Simulation summary

Compound, Case, Theory, Remark, "Energy of reaction of ½N2 with the oxygen vacancy of charge 0 to give a filled site of charge -1 (Fermi level at the bottom of the conduction band, negative if energetically favourable) [eV]", "Energy of reaction of ½N2 with the oxygen vacancy of charge +2 to give a filled site of charge -1 (Fermi level at the bottom of the conduction band, negative if energetically favourable) [eV]"
substitutional N at the O site in a-InGaZnO with In:Ga:Zn = 4:2:3, "O site with d(O–Ga) = 1.85 Å and d(O–In) = 2.09, 2.14 Å in the defect-free cell", r2SCAN meta-GGA, "a learned potential made the glass; not checked against measurements, and a related check on crystals missed; one site in one model; includes a lasting rearrangement of the glass", 0.56, 1.17